First-principles data

r2SCAN+rVV10 predicts that the reaction C2H5S* → C2H5* + S* at a full inhibitor layer of diethyl disulfide (bound by Et2S2 → 2 C2H5S*; 2.6 per nm²) on clean Mo(110) (in-plane cell area 1.54 nm²) has a QTAIM charge of the reacting Mo atom at the transition state of 0.30 e, a QTAIM charge of the reacting C atom at the transition state of -0.20 e and a QTAIM charge of the reacting S atom at the transition state of -0.77 e.